DFT results

compound; symmetry; system; functional; result; observed
HgSnSe2 (mercury tin selenide); P3m1; -; r2SCAN+rVV10; "calculated density 6.99 g/cm^3; decomposition energy (negative if stable) 61 meV atom⁻¹; atomisation energy per atom 2.69 eV atom⁻¹"; -
tetragonal perovskite SrTcO3; -; -; r2SCAN meta-GGA; "calculated density 6.27 g/cm^3; decomposition energy (negative if stable) -60 meV atom⁻¹; atomisation energy per atom 5.74 eV atom⁻¹"; -
HfZrTa4Nb4; P4/m; -; r2SCAN meta-GGA; "calculated density 12.02 g/cm^3; decomposition energy (negative if stable) 64 meV atom⁻¹; atomisation energy per atom 6.88 eV atom⁻¹; D(EF) 1.42 per eV per atom"; -
intermetallic TiNb; Cmmm; -; r2SCAN meta-GGA; "calculated density 6.57 g/cm^3; decomposition energy (negative if stable) 47 meV atom⁻¹; D(EF) 1.23 per eV per atom"; -
Pd2B (palladium boride); P4_2/mnm; -; r2SCAN meta-GGA; "calculated density 9.55 g/cm^3; decomposition energy (negative if stable) 23 meV atom⁻¹; atomisation energy per atom 5.05 eV atom⁻¹; D(EF) 0.27 per eV per atom"; Pd2B (orthorhombic, Pnnm): density = 9.93 g/cm³ (theoretical density)
AgTe7; C2; -; r2SCAN+rVV10; "calculated density 6.39 g/cm^3; decomposition energy (negative if stable) 13 meV atom⁻¹; atomisation energy per atom 2.59 eV atom⁻¹"; -
NaAg7Ta8O24; R3; -; r2SCAN meta-GGA; "calculated density 8.02 g/cm^3; decomposition energy (negative if stable) 26 meV atom⁻¹; atomisation energy per atom 6.11 eV atom⁻¹"; -
ReBO4; I4_1/amd; -; r2SCAN meta-GGA; "calculated density 8.21 g/cm^3; decomposition energy (negative if stable) 313 meV atom⁻¹; atomisation energy per atom 5.93 eV atom⁻¹"; -
Ga3Al3O8 (gallium aluminum oxide); P-1; -; r2SCAN meta-GGA; "calculated density 4.13 g/cm^3; decomposition energy (negative if stable) 38 meV atom⁻¹; atomisation energy per atom 5.61 eV atom⁻¹"; -
Mg2Al3Si5; Pm; -; r2SCAN meta-GGA; "calculated density 2.38 g/cm^3; decomposition energy (negative if stable) 129 meV atom⁻¹; atomisation energy per atom 3.69 eV atom⁻¹; D(EF) 0.18 per eV per atom"; -
Y15Bi4Mg5AsSe15; P4/mmm; -; r2SCAN+rVV10; "calculated density 5.84 g/cm^3; decomposition energy (negative if stable) 130 meV atom⁻¹; atomisation energy per atom 4.81 eV atom⁻¹; D(EF) 0.34 per eV per atom"; -
Hg3NiO5 (mercury nickel oxide); C2/c; -; r2SCAN+U; "calculated density 9.34 g/cm^3; decomposition energy (negative if stable) 163 meV atom⁻¹"; -
K2BaO (potassium barium oxide); Cmcm; -; r2SCAN meta-GGA; "calculated density 1.93 g/cm^3; atomisation energy per atom 2.95 eV atom⁻¹"; -
rocksalt YTe; -; -; DFT (PBEsol); "calculated density 6.40 g/cm^3; decomposition energy (negative if stable) 38 meV atom⁻¹; D(EF) 0.57 per eV per atom"; -
Sc2Se3 (scandium selenide); R-3c; -; r2SCAN meta-GGA; "calculated density 4.47 g/cm^3; decomposition energy (negative if stable) 46 meV atom⁻¹; atomisation energy per atom 5.05 eV atom⁻¹"; "Sc2Se3 (Fddd): cohesive energy = 4.91 eV per atom (heats of formation); Sc2Se3 (Sc2S3 type, orthorhombic, Fddd): density = 4.55 g/cm³ (298 K)"
Cu7Ni4Ti2VO14; C2/m; -; r2SCAN meta-GGA; "calculated density 5.71 g/cm^3; decomposition energy (negative if stable) 22 meV atom⁻¹; atomisation energy per atom 5.11 eV atom⁻¹"; -
MgGe (magnesium germanide); P4/mmm; -; DFT (PBEsol); "calculated density 4.30 g/cm^3; decomposition energy (negative if stable) 97 meV atom⁻¹; D(EF) 0.37 per eV per atom"; -
Ni7O6(SeO4); R-3m; -; r2SCAN+U; "calculated density 6.05 g/cm^3; decomposition energy (negative if stable) 61 meV atom⁻¹"; -
Se8S; C2; -; r2SCAN meta-GGA; "calculated density 4.20 g/cm^3; decomposition energy (negative if stable) 15 meV atom⁻¹; atomisation energy per atom 2.56 eV atom⁻¹"; -
intermetallic MgIn; I4_1/a; -; r2SCAN meta-GGA; "calculated density 4.81 g/cm^3; decomposition energy (negative if stable) 41 meV atom⁻¹; atomisation energy per atom 2.15 eV atom⁻¹; D(EF) 0.33 per eV per atom"; -
PbP2N4; Ama2; -; r2SCAN meta-GGA; "calculated density 6.19 g/cm^3; decomposition energy (negative if stable) -91 meV atom⁻¹; atomisation energy per atom 4.52 eV atom⁻¹"; -
CsKI2 (cesium potassium iodide); R-3m; -; r2SCAN+rVV10; "calculated density 3.58 g/cm^3; decomposition energy (negative if stable) 28 meV atom⁻¹; atomisation energy per atom 2.87 eV atom⁻¹"; -
DyCoGa5; P4/mmm; -; r2SCAN meta-GGA; "calculated density 8.04 g/cm^3; decomposition energy (negative if stable) -4 meV atom⁻¹; D(EF) 0.25 per eV per atom"; -
LiTi4Ru6SnSb3; R3m; -; r2SCAN+rVV10; "calculated density 8.99 g/cm^3; decomposition energy (negative if stable) 54 meV atom⁻¹; atomisation energy per atom 5.47 eV atom⁻¹"; -
BiSnTe (bismuth tin telluride); P-3m1; -; r2SCAN meta-GGA; "calculated density 7.65 g/cm^3; decomposition energy (negative if stable) 78 meV atom⁻¹; atomisation energy per atom 2.70 eV atom⁻¹; D(EF) 0.11 per eV per atom"; -
PbDyBi3Si3O13; P6_3; -; r2SCAN meta-GGA; "calculated density 7.41 g/cm^3; decomposition energy (negative if stable) 9 meV atom⁻¹"; -
La2Zn3Al5; P4mm; no spin; r2SCAN meta-GGA; "calculated density 5.05 g/cm^3; atomisation energy per atom 3.52 eV atom⁻¹; D(EF) 0.242 per eV per atom"; -
Cu3Ta7O19 (copper tantalum oxide); P6_3/mcm; -; r2SCAN+U; "calculated density 8.85 g/cm^3; decomposition energy (negative if stable) 35 meV atom⁻¹"; -
LaMnAsO6; P312; -; r2SCAN meta-GGA; "calculated density 5.50 g/cm^3; decomposition energy (negative if stable) 31 meV atom⁻¹; atomisation energy per atom 5.39 eV atom⁻¹"; -
In2MoS2 (indium molybdenum sulfide); P6_3/mmc; -; vdW-DF-cx; "calculated density 6.03 g/cm^3; decomposition energy (negative if stable) 62 meV atom⁻¹; D(EF) 0.28 per eV per atom"; -
ScHfCu2; Fm-3m; -; r2SCAN meta-GGA; "calculated density 8.66 g/cm^3; decomposition energy (negative if stable) 61 meV atom⁻¹; atomisation energy per atom 4.71 eV atom⁻¹; D(EF) 0.81 per eV per atom"; -
intermetallic TaNb6Al; Pmm2; -; r2SCAN meta-GGA; "calculated density 8.88 g/cm^3; decomposition energy (negative if stable) 26 meV atom⁻¹; atomisation energy per atom 6.35 eV atom⁻¹; D(EF) 0.89 per eV per atom"; -